RPBE//rev-vdW-DF2 run on SiN(CH3)2 adsorbed on W(110) (remark: the same calculation in rev-vdW-DF2 missed its lab check) finished: formation energy with CH₄(g), NH₃(g), SiH₄(g) and H₂(g) as reference species = 0.51 eV
r²SCAN+rVV10//rev-vdW-DF2 run on MoHOF₃ on the (110) surface of molybdenum (remark: the same calculation in rev-vdW-DF2 missed its lab check; some starts fell apart, so it may be short-lived) finished: formation energy (reference phases: Mo(s), HF(g), H₂O(g), H₂(g)) = -4.67 eV
r²SCAN+rVV10 with HSE06 band edges run on cristobalite-like GeSe₂ (I-42d, No. 122), interstitial P atom (Pᵢ) (remark: a lower state may be missing; a charge may not be stable; such peaks were too low in GaN) finished: luminescence band maximum for radiative capture of an electron by the defect with charge 0 = 0.68 eV
LAK on r²SCAN geometries run on amorphous InGaZnO₄, Zn atom (bonded to 4 O; 3.26 Å from the defect) at interstitial H (charge -1; as H on metal; nearest metals Ga at 1.6 Å, Ga at 2.1 Å, Zn at 3.3 Å, In at 3.3 Å and Ga at 3.3 Å) (remark: such values missed their lab check; a learned potential made the glass; usually not the lowest form at this charge) finished: ⁶⁷Zn quadrupolar coupling constant C_Q = -18.9 MHz
ωB97M-V//r²SCAN+rVV10 run on AlCl₃ on 1 ML H-capped Ge(111) (one H atop each top Ge), coverage 0.80 per nm², intact (remark: not checked against measurements) finished: adsorption energy using one-half the total energy of free Al₂Cl₆ as the zero = -0.03 eV
r²SCAN+rVV10//rev-vdW-DF2 run on the reaction cyclo[C(CH2CH3)CH2CH2CHCH]* → EtCpH* + H* on Ir(211), EtCpH: 1-ethylcyclopentadiene (remark: the same calculation in rev-vdW-DF2 missed its lab check) finished: activation barrier relative to the adsorbed reactant = 0.10 eV
r²SCAN+rVV10 on rescaled r²SCAN geometries run on AlCo (Pm-3m, No. 221), Fᵢ diffusion (remark: not checked against measurements; run without spin, though r2SCAN would give the crystal moments) finished: 3D migration energy barrier Em without zero-point correction = 0.23 eV, activation energy for three-dimensional migration including r2SCAN zero-point energy = 0.21 eV
HSE06 ΔSCF on r²SCAN geometries run on a-InGaO (In:Ga = 1:2), In atom (with a share of the trapped electrons; neighbours O at 2.07, 2.08, 2.11 and 2.19 Å; nearest metal In at 3.15 Å; 3.18 Å from the defect) at interstitial H (charge -1; as a hydroxyl; nearest metals In at 2.4 Å, In at 2.7 Å, In at 2.7 Å, In at 2.8 Å and In at 3.0 Å) (remark: not checked against measurements; a learned potential made the glass; it may ionize in a larger cell; metals trap two of the electrons, and in HSE06 such forms are almost never as stable as charge +1; includes a lasting rearrangement of the glass; without the cell's charged background, about 0.2 eV higher per unit of positive charge) finished: indium 3d core-level binding energy minus its mean value in the film without defects = -0.27 eV
HSE06-D3(BJ)//r²SCAN+rVV10 run on H-terminated Si(111) (one H per surface Si atom), etch step (*Si)GeBr3 + HF(g) + H2O(g) → *SiH + GeBr3F(g) + H2O(g) (HF breaking the last Ge-Si back bond, with H2O as the proton's relay), 1.15 nm² cell (remark: r2SCAN+rVV10 missed its lab check on barriers) finished: activation energy Ea with respect to the adsorbed reactant state = 3.05 eV, relative TS energy (separated reactants = 0) = 2.26 eV, energy barrier for the back reaction from the adsorbed product complex = 2.20 eV
ωB97X-D3(BJ) run on gaseous SiHEt2⁻, singlet, anion of: diethylhydridosilicon finished: Si–H interatomic distance (central atom to ligand) = 1.550 Å, Si–C interatomic distance (central atom to ligand) = 1.958 Å, C-Si-C bond angle = 100 degrees, minimum C-Si-H angle = 96 degrees, ∠(C–Si–H)_max = 97 degrees
harmonic transition-state theory on r²SCAN+rVV10//rev-vdW-DF2 run on the reaction RhI2* → RhI* + I* on Al/Rh-terminated RhAl(110) (remark: the same calculation in rev-vdW-DF2 missed its lab check on barriers) finished: log10 k_fwd (s⁻¹) at 200 °C = 6.3, log10 k_fwd (s⁻¹) at 300 °C = 7.4, log10 k_fwd (s⁻¹) at 400 °C = 8.1, log10 of the reverse rate constant in s⁻¹ at 300 °C, per site at unit coverages = 9.6
r²SCAN-D4//ωB97X-D3(BJ) run on dissociative attachment process e + AlH(NiPr₂) → H⁻ + Al(NiPr₂) in the gas phase (remark: not checked against measurements) finished: thermodynamic threshold (T = 0 K) = 1.29 eV
ωB97M-V/SMD//B3LYP-D4 run on first transition state in the aqueous oxidation of the Ge-H bond of GeH(GeH3)F-H (a cluster model of germanium) by HO2⁻, 3 further explicit waters, etchant at 1 mol/L, multistep oxidation; at this point: Ge-O forms and 2 H transfers finished: Wiberg bond order (WBO) of the germanium–hydrogen bond to the leaving group = 0.94, net atomic charge of the germanium centre from intrinsic atomic orbitals = 0.73 e, IAO-derived partial atomic charge on the H being displaced = -0.10 e, Wiberg bond index (WBI) for the incipient Ge–O bond = 0.17
DFT (r2SCAN) run on RbC8 (Fddd), r2SCAN structure, axes a < b < c finished: a-axis ρ₀λ figure of merit in the constant-mean-free-path approximation = 15.3 ×10⁻¹⁶ Ω m², b-axis ρ₀λ figure of merit in the constant-mean-free-path approximation = 15.3 ×10⁻¹⁶ Ω m², (ρ₀λ)_c, constant mean free path = 181 ×10⁻¹⁶ Ω m², ρ·λ (constant-MFP model, with ρ taken as 3/Tr σ) = 22.0 ×10⁻¹⁶ Ω m²
LAK on r²SCAN geometries run on amorphous In₂O₃, In atom (bonded to 6 O; 3.54 Å from the defect) at interstitial H (charge -1; as a hydroxyl; nearest metals In at 2.6 Å, In at 2.7 Å, In at 3.0 Å, In at 3.2 Å and In at 3.2 Å) (remark: such values missed their lab check, which had only other elements; a learned potential made the glass; it may ionize in a larger cell; metals trap two of the electrons, and in HSE06 such forms are almost never as stable as charge +1; includes a lasting rearrangement of the glass; the sign means little, as η is near 1) finished: ¹¹⁵In quadrupolar coupling constant C_Q = 185 MHz
PW6B95-D3(BJ)//ωB97X-D3(BJ) run on product complex for the gas-phase ligand-exchange reaction NbCl₅ + Zn(C₂H₅)₂ → Nb(C₂H₅)Cl₄ + Zn(C₂H₅)Cl, singlet (remark: not checked against measurements) finished: H − H(separated reactants) at 298 K = -119.9 kJ mol⁻¹
HSE06 on r²SCAN geometries run on InGaZnO4 (R3m) with Tl on 11.1% of the In sites (1.4×10²¹ cm⁻³), crystal with Ga and Zn in separate layers, periodic array of neutral dopants, at the undoped r2SCAN lattice, no spin-orbit coupling (remark: not checked against measurements) finished: change in VBM energy due to doping, with the host atom cores as reference = 0.011 eV, fraction of spectral weight preserved at the valence band edge = 98 %, Tl share of the VB edge = 0.4 %, change in CBM energy due to doping, with the host atom cores as reference = -0.128 eV, conduction-band-edge spectral weight after doping = 98 %, Tl contribution to the conduction band minimum = 8.2 %
r²SCAN+rVV10 run on isolated N atom on a free-standing pristine graphene sheet (remark: r2SCAN+rVV10 missed the one such barrier measured; bonds of the sheet break open; the atom probably desorbs more easily than it passes) finished: permeation barrier across the sheet relative to the landing site = 4.47 eV
r²SCAN ΔSCF run on In-Ga-Zn oxide (amorphous, 10:1:1 metal atomic ratio), O atom (neighbours In at 2.08 Å (which has 4 O), Zn at 2.09 Å (5 O), In at 2.11 Å (5 O), In at 2.52 Å (6 O)), defect-free, quenched sample 3 (remark: not checked against measurements; a learned potential made the glass) finished: oxygen 1s core-level binding energy minus its mean value in the film without defects = 0.04 eV
DFT (PBEsol) run on neodymium-doped HfO₂, antipolar orthorhombic phase (Pbca), 6.25% of cation sites doped, 1.56% of oxygen sites vacant as compensation, stress-free, one quasi-random Hf30Nd2O63 cell (remark: not checked against measurements) finished: energy difference from the polar Pca2_1 phase, E − E(Pca2_1) = -10.1 meV per formula unit
scalar-relativistic LDA run on free pair of neutral beryllium and sodium atoms, lowest electronic state found, spin-unrestricted (remark: unlike r2SCAN's) finished: excess of α over β electrons at an interatomic distance of 0.125 Å = 1, excess of α over β electrons at an interatomic distance of 0.15 Å = 1
PBE0-D3(BJ)//ωB97X-D3(BJ) run on the gas-phase dissociative ionization e⁻ + Ru(EtCp)(CO) → Ru(CO) + EtCp⁺ + 2 e⁻ (remark: not checked against measurements; a ground state's spin is unsure) finished: thermodynamic threshold (T = 0 K) = 11.31 eV
HSE06 on r²SCAN geometries run on In-Ga-Zn oxide (amorphous, 1:1:2 metal atomic ratio), In atom (neighbours O at 2.06, 2.10, 2.11, 2.17 and 2.17 Å; nearest metal Zn at 3.07 Å; 4.1 Å from the defect) at an O vacancy (charge +1; the missing O was bonded to 3 In and 1 Zn; nearest metals In at 2.0 Å, Zn at 2.0 Å, In at 2.4 Å, In at 2.8 Å and Zn at 3.7 Å) (remark: a learned potential made the glass; this form is never the stable one in HSE06) finished: s contribution to the local spin moment in the PAW sphere = 0.006 electrons, l = 1 projected spin population in the atom's PAW augmentation sphere = 0.003 electrons, net spin of d character in the atom's projector augmented-wave sphere = 0.001 electrons
LC-ωPBE-D3(BJ)/SMD//B3LYP-D4 run on reaction of the silicon oxynitride model cluster Si(OSiH₃)₂(NH₂)-NHSiH₃ with aqueous OH⁻ to break the Si–N bond, 3 further explicit waters, etchant at 1 mol/L, associative path (remark: this method missed its lab check) finished: free energy of the pre-reaction complex with respect to the isolated reactants at 25 °C = 36.2 kJ mol⁻¹, Gibbs energy of activation Δ‡G for TS1 measured from the isolated reactants (formation of the Si-O bond, 25 °C) = 55.7 kJ mol⁻¹, Gibbs energy change from the separated reactants to the first intermediate (adduct) at 25 °C = 17.2 kJ mol⁻¹, G_rel of the 2nd TS (H transfer, 25 °C, reference: reactants at infinite separation) = 47.5 kJ mol⁻¹, second-intermediate free energy referenced to the free reactants (adduct, 25 °C) = 42.7 kJ mol⁻¹, free energy of the third transition state (Si-N bond breaking) with respect to the isolated reactants at 25 °C = 48.0 kJ mol⁻¹